First-principles data

Task: estimate the B2GP-PLYP-D3(BJ)//ωB97X-D3(BJ) result for gaseous WO(OMe)2 (name: dimethoxooxotungsten) (remark: not checked against measurements).
Answer: vertical ionization energy 7.29 eV, adiabatic ionization energy 7.14 eV, adiabatic electron affinity 0.39 eV and anion vertical detachment energy 1.12 eV

Q: What does PBE0-D3(BJ)//ωB97X-D3(BJ) give for gaseous HfMe(NMe2)2 (name: bis(dimethylamido)(methyl)hafnium) (remark: not checked against measurements)?
A: The vertical ionization energy is 5.78 eV, the adiabatic ionization energy is 5.56 eV, the vertical electron affinity is 0.10 eV, the adiabatic electron affinity is 0.12 eV and the anion vertical detachment energy is 0.22 eV.

Q: What does ωB97M-V//ωB97X-D3(BJ) give for gaseous Zn(OAc)2 (name: bis(acetato)zinc) (remark: not checked against measurements)?
A: The vertical ionization energy is 10.75 eV, the adiabatic ionization energy (the cation is rearranged) is 9.91 eV, the adiabatic electron affinity is 0.42 eV and the anion vertical detachment energy is 2.07 eV.

Task: estimate the B2GP-PLYP-D3(BJ)//ωB97X-D3(BJ) result for gaseous ClCO (name: chloroformyl radical) (remark: not checked against measurements).
Answer: vertical ionization energy 10.05 eV, vertical electron affinity 1.36 eV, adiabatic electron affinity (the anion is in loosely held pieces) 3.34 eV and anion vertical detachment energy (the anion is in loosely held pieces) 3.64 eV

Task: estimate the r2SCAN-D4//ωB97X-D3(BJ) result for gaseous TiCl3(NC4H8) (name: trichloro(pyrrolidino)titanium) (remark: not checked against measurements).
Answer: vertical ionization energy 8.77 eV, vertical electron affinity 1.15 eV, adiabatic electron affinity 1.71 eV and anion vertical detachment energy 2.08 eV

Task: estimate the B2GP-PLYP-D3(BJ)//ωB97X-D3(BJ) result for gaseous IrBr(CO) (name: bromo(carbonyl)iridium) (remark: not checked against measurements).
Answer: vertical ionization energy 9.40 eV, adiabatic ionization energy 8.97 eV, vertical electron affinity 3.33 eV, adiabatic electron affinity 3.51 eV and anion vertical detachment energy 3.58 eV

Q: What does ωB97M-V//ωB97X-D3(BJ) give for gaseous Sn(NHMe)(NEtMe) (name: (ethylmethylamido)(methylamido)tin) (remark: not checked against measurements)?
A: The vertical ionization energy is 7.66 eV, the adiabatic ionization energy is 7.15 eV, the adiabatic electron affinity is 0.28 eV and the anion vertical detachment energy is 0.67 eV.

Task: estimate the r2SCAN-D4//ωB97X-D3(BJ) result for gaseous Me2CO (name: acetone) (remark: this method's mean absolute error is over its lab check's limit).
Answer: vertical ionization energy 9.43 eV